r2SCAN+rVV10 predicts that Sb(TeO3)Cl [Pnma] has a calculated Eg (monolayer) of 3.76 eV, a calculated monolayer direct band gap of 3.80 eV and a calculated monolayer band gap with spin-orbit coupling of 3.71 eV.
r2SCAN meta-GGA gives PbFCl-type PrOCl [P4/nmm] a minimum Pr–O interatomic distance of 2.37 Å and a minimum Pr–Cl interatomic distance of 3.10 Å.